DFT results

At the r2SCAN+rVV10 level, GeH (#164) shows a volume of 17.0 Å3/atom.